Calculated properties

GGA-PBEsol run on zinc blende ZnS, migration of the He interstitial, path: the lowest for long-range travel, charge 0 (remark: not checked against measurements) finished: lowest principal value of the migration dipole tensor, P_saddle − ⟨P_ground⟩ with the ground state averaged over its orientations (positive when it dilates the lattice) = -2.0 eV, ΔP2 (ΔP1 ≤ ΔP2 ≤ ΔP3), principal values of the saddle-point elastic dipole minus the orientation-averaged ground-state dipole, positive = expansive = 2.8 eV, largest principal value of the saddle-point elastic dipole tensor relative to the orientationally averaged ground-state dipole tensor (positive for lattice expansion) = 2.8 eV
GGA-PBEsol run on rhombohedral lanthanum aluminium oxide, migration of the In interstitial, path: the lowest for long-range travel within one plane, charge +1 (remark: rough, as the host's stress is far from linear; depends on the cell's size; a rival form or path lies close; not checked against measurements) finished: lowest principal value of the migration dipole tensor, P_saddle − ⟨P_ground⟩ with the ground state averaged over its orientations (positive when it dilates the lattice) = -8.5 eV, ΔP2 (ΔP1 ≤ ΔP2 ≤ ΔP3), principal values of the saddle-point elastic dipole minus the orientation-averaged ground-state dipole, positive = expansive = -0.5 eV, largest principal value of the saddle-point elastic dipole tensor relative to the orientationally averaged ground-state dipole tensor (positive for lattice expansion) = 27.0 eV
GGA-PBEsol run on argutite (germanium(IV) oxide), migration of the Br interstitial, path: the lowest for long-range travel along one line, charge +1 (remark: not checked against measurements) finished: lowest principal value of the migration dipole tensor, P_saddle − ⟨P_ground⟩ with the ground state averaged over its orientations (positive when it dilates the lattice) = -12.1 eV, ΔP2 (ΔP1 ≤ ΔP2 ≤ ΔP3), principal values of the saddle-point elastic dipole minus the orientation-averaged ground-state dipole, positive = expansive = -1.2 eV, largest principal value of the saddle-point elastic dipole tensor relative to the orientationally averaged ground-state dipole tensor (positive for lattice expansion) = 8.5 eV
r2SCAN meta-GGA run on C-type scandium sesquioxide, migration of the P interstitial, path: the lowest for long-range travel, charge -1 (remark: a rival form or path lies close; not checked against measurements) finished: lowest principal value of the migration dipole tensor, P_saddle − ⟨P_ground⟩ with the ground state averaged over its orientations (positive when it dilates the lattice) = -7.5 eV, ΔP2 (ΔP1 ≤ ΔP2 ≤ ΔP3), principal values of the saddle-point elastic dipole minus the orientation-averaged ground-state dipole, positive = expansive = 0.2 eV, largest principal value of the saddle-point elastic dipole tensor relative to the orientationally averaged ground-state dipole tensor (positive for lattice expansion) = 15.2 eV